DFT results

| Crystal | Space group | Method | ZnAl2SiN4–ZnIn2SiN4 mixing energy (I-42m endmembers as reference) [meV/atom] |
|---|---|---|---|
| ordered ZnAl0.5In1.5SiN4 | #5 | hybrid DFT (HSE06) | 13.82 |